When the aqueous conversion of [Co(C4H3O6)(H2O)3] (octahedral, singlet, ligand bound by 1 alcohol O and 2 carboxyl O, protonated at alcohol O) to [Co(C4H3O6)(H2O)3] (octahedral, quintet, ligand bound by 1 alcohol OH and 2 carboxyl O, protonated at coordinated alcohol O) (ligand, in any protonation state: L-tartrate) is calculated with LC-ωPBE-D3(BJ)/SMD//B3LYP-D4 with no outer waters (remark: not checked against measurements), the standard Gibbs energy change at 25 °C is 58.0 kJ/mol. When the aqueous conversion of [Ce(C2H5O7P2)(H2O)6] (dodecahedral, doublet, ligand bound by 2 phosphoryl O, protonated at alcohol O and phosphoryl O) to [Ce(C2H5O7P2)(H2O)7] (capped square antiprismatic, doublet, ligand bound by 2 phosphoryl O, protonated at alcohol O and phosphoryl O) (balanced by liquid water; ligand, in any protonation state: 1-hydroxyethane-1,1-diphosphonate) is calculated with r2SCAN-D4/SMD//B3LYP-D4 with no outer waters (remark: not checked against measurements; Ce's f orbital was held fixed, which can move it by several kJ/mol), the standard Gibbs energy change at 25 °C is 14.9 kJ/mol. We ran ωB97M-V/SMD//B3LYP-D4 with no outer waters on the aqueous conversion of [Hf(C6H6NO6)(OH)(H2O)3] (dodecahedral, singlet, ligand bound by 1 amine N and 3 carboxyl O) to [Hf(C6H6NO6)(OH)(H2O)2] (capped octahedral, singlet, ligand bound by 1 amine N and 3 carboxyl O) (balanced by liquid water; ligand, in any protonation state: nitrilotriacetate) (remark: not checked against measurements) and found that its standard Gibbs energy change at 25 °C is -2.3 kJ/mol. We ran ωB97M-V/SMD//B3LYP-D4 with 12 explicit outer waters and a learned potential's vibrations on the aqueous conversion of [In(H2PO4)3(H2O)3] (octahedral, singlet, ligand bound by 3 phosphoryl O, protonated at phosphoryl O ×6) to [In(H2PO4)3(H2O)4] (capped trigonal prismatic, singlet, ligand bound by 3 phosphoryl O, protonated at phosphoryl O ×6) (balanced by liquid water; ligand, in any protonation state: phosphate) (remark: not checked against measurements; unsure by about 10 kJ/mol) and found that its standard Gibbs energy change at 25 °C is 38.0 kJ/mol.